monoclinic Na3Sb2Br9 (space group No. 5) by r²SCAN+rVV10 -> density 3.87 g/cm³, cohesive energy 2.68 eV/atom
CuAu-type MgIn by r²SCAN+rVV10 -> density 5.16 g/cm³, energy above competing phases -11 meV/atom, cohesive energy 2.37 eV/atom, states at Fermi level 0.35 per eV per atom